r2SCAN+rVV10//PBE0-D3(BJ) predicts that the gas-phase reaction Co(EtCp)2 → Co + [CH3][CH2][C]1[CH][CH][CH]([CH]2[CH][CH][CH][C]2[CH2][CH3])[CH]1 (remark: not checked against measurements; a ground state's spin is unsure) has a molar enthalpy of reaction at 298 K of 492.1 kJ/mol.
transition-state theory with Eckart tunneling on PBE0-D3(BJ)//ωB97X-D3(BJ) gives the gas-phase reaction Ru(EtCp)2 + Si(NH2)4 → Ru(NHSi(NH2)3)(EtCp) + EtCpH (second reactant: a molecular model of an amino group; surface modeled: silicon nitride; EtCpH: 1-ethylcyclopentadiene) (remark: not checked against measurements; another of the model's groups binds in the highest saddle, which may lie too low) a common logarithm of the high-pressure limiting rate coefficient in cm³ molecule⁻¹ s⁻¹ at 100 °C of -41.1, a common logarithm of the high-pressure limiting rate coefficient in cm³ molecule⁻¹ s⁻¹ at 200 °C of -35.8, a common logarithm of the high-pressure limiting rate coefficient in cm³ molecule⁻¹ s⁻¹ at 300 °C of -32.3 and a common logarithm of the high-pressure limiting rate coefficient in cm³ molecule⁻¹ s⁻¹ at 400 °C of -29.8.
r2SCAN+rVV10 on rescaled r2SCAN geometries predicts that H trapped at a vacancy of Zr in ZrSi2 (space group Cmcm) (H next to 1 Si and 1 Zr) (remark: not checked against measurements) has a binding energy of interstitial hydrogen to the vacancy excluding ZPE (positive for attraction) of 0.48 eV.
PBEsol (partly with r2SCAN force constants) + T-matrix and Boltzmann transport predicts that phosphorus-site sulfur in cubic boron phosphide (charge state +1, free-carrier scattering neglected, defect concentration 1 × 10²⁰ cm⁻³) (remark: the same calculation in r2SCAN missed its lab check on dopants that give free carriers) has a κ_L reduction at 300 K of 4.0 % and an additional thermal resistivity at 300 K of 0.084 m K/kW.